First-principles data

Crystal & Space group & Theory & Mean distance from the Ca site to its 5 nearest neighbours [Å] \\
\hline
WSrCa$_2$O$_6$ & C2/m, No. 12 & r²SCAN & 2.364 \\
Ca2LaNbO6 & C2/m & r²SCAN & 2.381 \\